Within r2SCAN on r2SCAN+rVV10 geometries, a Si atom (bonded to N and 3 C; one of 2 alike) of intact adsorbed SiMe3(NHSiMe3) on clean RuAl(110) slab (coverage 1.00 per nm²) (remark: at best metastable, as a reacted form is lower) is found to have a Bader charge of Si (ground state) of 2.88 e.
An O atom (bonded to Mo, and to 2 Mo of the surface) of intact adsorbed MoO2Cl2 on (110) surface of molybdenum with a 2×1 superstructure of oxygen in threefold hollows at half-monolayer coverage (coverage 0.89 per nm²) was studied in r2SCAN on r2SCAN+rVV10 geometries (remark: partly dissociated, with a bond stretched by over 18%), where its Bader charge of O (ground state) equals -0.97 e, its Bader charge of O (with the core hole, counting its charge) equals -0.69 e and its adsorbate's gain of Bader electrons with the core hole (which overstates the charge transfer) equals 0.79.